Computed values

alpha-quartz SiO2 (space group P3221), Os on Si's site, charge +1, spin 1/2, about C2 symmetry, nucleus: Si with 4 O at 1.60 to 1.62 Å, 5.56 Å from the atom with the most spin, mean of 2 alike by r2SCAN on HSE06 geometries => atomic spin population (Voronoi partitioning) 0.000 electrons
t-ZrO₂, Bi at the Zr position, with the pure elements as reservoirs by r2SCAN with HSE06 band edges (remark: not checked against measurements) => formation energy for E_F in the middle of the band gap 8.07 eV, q minimizing the formation energy E_f(q) at E_F = E_g/2 above the VBM -1 e
gas-phase dissociation PtMe(cod)⁻ (rearranged) → Pt(cod) + CH3⁻, cod: 1,5-cyclooctadiene by ωB97M-V//ωB97X-D3(BJ) (remark: not checked against measurements) => 0 K dissociation energy 3.87 eV
TiN (space group Fm3̄m), Ni diffusion by exchange with a vacancy, on N's site, paired with a vacancy of N by optB86b-vdW on r2SCAN geometries (remark: the same calculation in r2SCAN missed its lab check) => activation energy of diffusion at a fixed vacancy concentration 2.75 eV
Ge (space group Fd3̄m), substitutional Al on the Ge site at the 30° Shockley partial dislocation, Burgers vector 1/6⟨112⟩, line along ⟨110⟩, glide plane (111), core structure: glide set, with its core atoms paired along the line, one defect per 16.1 Å of line by r²SCAN (remark: this method missed its lab check in Si) => binding energy to the dislocation in charge state -1 (positive = attractive) 0.22 eV
O vacancy with added N near the amorphous Al₂O₃/amorphous In₃GaZn₂O₈ interface, 6.7 Å into the amorphous In3GaZn2O8 from interface 2 by r²SCAN (remark: one site in one model; a metastable level in HSE06; the glass itself may hold the carrier; includes a wider rearrangement of the stack; an unsure charge correction; the same calculation in HSE06 missed its lab check) => trap energy E_T − E_V for the +4/+3 transition, with respect to the a-In₃GaZn₂O₈ valence band 0.83 eV
Bi-doped SiGe (F-43m, 3.7×10²⁰ cm⁻³, 1.56% of Si sites substituted), ordered alloy, periodic array of neutral dopants, at the undoped r2SCAN lattice, no spin-orbit coupling by HSE06 on r2SCAN geometries (remark: not checked against measurements) => ε_F − ε_c for the undoped host with a jellium background at matched electron concentration 0.156 eV
O vacancy binding two H atoms in amorphous In-Zn-O (In:Zn = 5:1), mean over sites by HSE06 + transition-state theory with r2SCAN prefactors (remark: a learned potential made the glass; not checked against measurements; a larger cell would probably lower r2SCAN's barrier at some sites) => log₁₀(k/s⁻¹), 2 M–H → M–H + hydroxyl via the lowest barrier, charge state 0, 100 °C 0.0, log₁₀(k/s⁻¹), 2 M–H → M–H + hydroxyl via the lowest barrier, charge state 0, 250 °C 3.8, log₁₀(k/s⁻¹), 2 M–H → M–H + hydroxyl via the lowest barrier, charge state 0, 400 °C 6.0
aqueous reaction Zr(OH)₃-OSi(OH)₃ + HF (Zr–O cleavage, Zr silicate cluster model), 3 further explicit waters, etchant at 1 mol/L, a path on which the metal first binds the new group by r2SCAN-D4/SMD//B3LYP-D4 (remark: this method missed its lab check; the change with temperature is unreliable; the metal has fewer neighbors than in many solids, so may react far more easily than its film; the metal may hold too few waters; ωB97M-V's barriers on metals are below measured ones; forms with a further bridge, which can be much lower, were left out) => lg(k/s⁻¹) per bond from Eyring theory at 80 °C and c(etchant) = 1 mol/L 5.4
gas-phase dissociation n-C3F7I → C2F5 + CF2I, parent molecule: heptafluoro-1-iodopropane by B2GP-PLYP-D3(BJ)//ωB97X-D3(BJ) (remark: not checked against measurements) => BDE(0 K) 3.58 eV
wurtzite ZnO (space group P6₃mc), O self-interstitial, charge +1, spin 1/2, about C1 symmetry, nucleus: Zn with 4 O at 1.91 to 2.07 Å, 2.07 Å from the atom with the most spin, mean of 2 alike by HSE => eQV_zz/h (⁶⁷Zn) 39.6 MHz, EFG asymmetry (V_xx − V_yy)/V_zz 0.10, atomic spin population (Voronoi partitioning) 0.006 electrons, s contribution to the site's PAW-sphere spin magnetisation -0.002 electrons, site-projected net spin of p character (PAW sphere) 0.001 electrons, d-orbital spin population in the atom's PAW sphere 0.007 electrons
clean (0001) surface of ruthenium, HfCl4 adsorbed on a full inhibitor layer of benzenethiol (bound by PhSH → C6H5* + S* + ½ H2; 1.9 per nm²), 1.57 nm² cell by r2SCAN+rVV10 (remark: not checked against measurements; the inhibitors move aside, over an unknown barrier) => molecular adsorption energy (negative if bound) -0.78 eV
isolated neutral Rb–Au diatomic system, lowest electronic state found, spin-unrestricted by scalar-relativistic LDA (remark: unlike r2SCAN's) => difference between the numbers of majority- and minority-spin electrons at 0.45 Å 2
gas-phase ligand exchange Rh(cod)Cp + AlCl3 → Rh(cod)Cl + AlCpCl2, cod: 1,5-cyclooctadiene by ωB97X-D3(BJ) => d(Rh–Cl) of the new bond in the first product 2.27 Å, Mayer bond order of the first product's new rhodium–chlorine bond 0.83, Hirshfeld atomic charge of rhodium in product 1 0.36 e, length of the newly formed Al–C bond in the second product 2.19 Å, Mayer bond order of the new Al-C bond in the second product 2.18, net charge on Al in the second product from Hirshfeld population analysis 0.46 e
SiH₂F₂* ⟶ SiHF₂* + H* at the Ni-terminated (100) facet of δ-phase Ni₂Si (lattice constants b < a < c) by harmonic transition-state theory on RPBE//rev-vdW-DF2 (remark: it probably has a faster way to split) => log10 of the rate constant of the forward reaction in s⁻¹ at 200 °C 13.0, log10 of the rate constant of the forward reaction in s⁻¹ at 300 °C 13.1, log10 of the rate constant of the forward reaction in s⁻¹ at 400 °C 13.1, log10 of the site-normalized backward rate constant in s⁻¹ at unit coverages, 300 °C 12.6, log10 of the reaction probability per incident gas molecule at 300 °C 0.0
V_O in a-Ga-Zn-O (Ga:Zn = 1:2), 156-atom sample no. 3 by r²SCAN (remark: a learned potential made the glass; not checked against measurements; the RPA puts such levels lower in energy) => trap depth below E_C of the (+2/0) level, with the energetically preferred site taken for each charge 0.12 eV
gas-phase reaction BiF3 + NH3 → BiF2(NH2) + HF by PBE0-D3(BJ) => magnitude of the imaginary vibrational frequency at the first-order saddle point 385 1/cm, d_TS(N-H), breaking bond 1.310 Å, d_TS(Bi-F), breaking bond 2.577 Å, transition-state F-H bond length (bond being formed) 1.113 Å, transition-state Bi-N bond length (bond being formed) 2.191 Å
Si3Ge (P-4m2) with In on 2.08% of the Ge sites (2.5×10²⁰ cm⁻³), ordered alloy, periodic array of neutral dopants, at the undoped r2SCAN lattice, no spin-orbit coupling by LAK on r2SCAN geometries (remark: not checked against measurements) => rms hole–defect scattering matrix element of the dopant multiplied by supercell volume Ω, for q = 0.40 Å⁻¹ at 0.08 eV from the valence band maximum 370 eV Å³
Si dangling bond (back-bonded to two Ge and one O) near the HfO₂/SiO₂/Si₀.₇₅Ge₀.₂₅(001) interface with Si₀.₇₅Ge₀.₂₅ strained to Si, 0.4 Å into the Si0.75Ge0.25 from interface 4, the lower (001) face of Si0.75Ge0.25 against SiO2 by HSE (remark: one site in one model; this method failed its lab check on Si and SiC) => (0/-1) charge transition level above the VBM of Si₀.₇₅Ge₀.₂₅ 0.70 eV
interstitial F in non-crystalline In-Ga oxide of metal ratio In:Ga = 2:1, at a site where it rests at charge -1 as a fluoride ion, with F bonded to Ga at 2.05 Å, In at 2.17 Å, In at 2.59 Å, Fermi level at the conduction band minimum, against ½F2 by DD-PBE0 (remark: a learned potential made the glass; not checked against measurements; one site in one model) => E_f (q = -1) -2.95 eV
a-SiO₂ with Pt(111) top and bottom electrodes, O atom (bonded to 2 Si at 1.61 Å with an angle of 144°; 5.1 Å into the amorphous SiO2 from the electrode's outer plane) in a stack by r2SCAN ΔSCF (remark: atoms' shifts narrowly missed their lab check; one small model of the interface; the stack has a lower, rebuilt form; the oxide's binding energies are probably too high) => oxygen 1s photoelectron binding energy E_b below the Fermi level, calibrated to one experimental reference line 532.26 eV
NbBr₅ + N₂H₄ → Nb(NH₂NH)Br₄ + HBr TS (protolysis, gas phase), singlet path, step 1 of 2 by ωB97X-D3(BJ) => niobium–bromine distance for the bond that the reaction cleaves 3.72 Å, Nb-Br Mayer bond order (bond broken by the reaction) 0.17, hydrogen–nitrogen distance for the bond that the reaction cleaves 1.05 Å, H-N Mayer bond order (bond broken by the reaction) 0.81, separation of the niobium and nitrogen atoms between which the reaction forms a bond 2.18 Å, MBO(Nb–N) for the bond formed during the reaction 1.22
P at the coincidence interface of Cu(111) with β-Si3N4(0001), one solute atom per 0.50 nm², matched at 9:1 surface cells, rotated by 0°, Si3N4 strained by -0.3% and -0.3% by GGA-PBEsol (remark: the same calculation in r2SCAN missed its lab check; an idealized interface, with no sites tried inside the Si3N4; the conductor would break within itself first; the fracture surfaces are metastable) => Δ(2γ_int) per solute atom in the Rice-Wang model, solute on the Cu fracture surface (negative = embrittling) -0.74 eV
hexagonal La₂O₃, H in an interstitial position next to N at the O position, charge 0, at a 6-fold site of O, C3v symmetry by r²SCAN => H···A distance (A = nearest acceptor faced by the defect H, here O) 2.553 Å, bond length r(N–H) in the defect centre 1.021 Å, net spin magnetic moment 0 μB
amorphous oxide of In and Ga in the atomic ratio 3:1, O atom (bonded to 3 In; 2.72 Å from the defect) at an O vacancy holding one H (charge -1; as H on metal; the missing O was bonded to 3 In and 1 Ga; nearest metals In at 2.1 Å, Ga at 2.2 Å, In at 2.5 Å, In at 2.7 Å and In at 3.7 Å) by r²SCAN (remark: such values missed their lab check; a learned potential made the glass; it may ionize in a larger cell; metals trap two of the electrons, and in HSE06 such forms are almost never as stable as charge +1) => ¹⁷O NMR quadrupolar coupling parameter C_Q 5.50 MHz, electric-field-gradient (EFG) asymmetry η 0.31
LuAl₃ (space group Pm3̄m), aluminum-on-lutetium-site plus lutetium monovacancy pair by r²SCAN (remark: not checked against measurements; a lower path may exist) => migration volume 13.9 Å³, Vineyard prefactor 410 THz, absolute value of the saddle-point imaginary phonon frequency 2.1 THz
the reaction Si(CH3)(N(CH3)2)* → SiN(CH3)2* + CH3* on Mo(110) by rev-vdW-DF2 (remark: not checked against measurements) => surface reaction energy ΔE, each adsorbate in its own cell -0.23 eV
wurtzite BeO (space group P6₃mc), Cl at the O position, charge +1, no free-carrier scattering, averaged over directions by r2SCAN + T-matrix and Boltzmann transport (remark: this method missed its lab check on dopants that give free carriers; the defect's scattering is probably a little low) => threshold defect concentration (10% decrease in lattice thermal conductivity κ_lat, 300 K) 1e+19 cm^-3, threshold defect concentration (50% decrease in lattice thermal conductivity κ_lat, 300 K) 1.3e+20 cm^-3
amorphous mixed oxide of indium, gallium and zinc in the atomic proportions 1:1:2, O atom (bonded to 2 Ga and 1 Zn; 2.76 Å from the defect) at interstitial H (charge -1; as H on metal; nearest metals Zn at 1.7 Å, Zn at 1.7 Å, Ga at 2.5 Å, Zn at 3.0 Å and Ga at 3.2 Å) by HSE06 on r2SCAN geometries (remark: such values missed their lab check; a learned potential made the glass; usually not the lowest form at this charge) => ¹⁷O NMR quadrupolar coupling parameter C_Q 5.17 MHz
the gas-phase ion-pair formation e⁻ + SnH2(OMe2) → SnH2⁻ + Me2O⁺ + e⁻ by r2SCAN-D4//ωB97X-D3(BJ) (remark: not checked against measurements) => 0 K thermochemical threshold energy 8.81 eV
wurtzite-type GaN with magnesium substituted on 12.5% and molybdenum on 4.17% of the cation sites, stress-free, one quasi-random Ga40Mg6Mo2N48 cell by r2SCAN+rVV10 (remark: not checked against measurements) => thickness-mode electromechanical coupling coefficient kt² 2.6 %
the gas-phase reaction As(NEt2)3 → As(NHEt)(NEt2)2 + C2H4 by transition-state theory on PBE0-D3(BJ) (remark: not checked against measurements) => log10 of the high-pressure-limit rate constant in s⁻¹ at 200 °C -15.3, log10 of the high-pressure-limit rate constant in s⁻¹ at 300 °C -10.3, log10 of the high-pressure-limit rate constant in s⁻¹ at 400 °C -6.7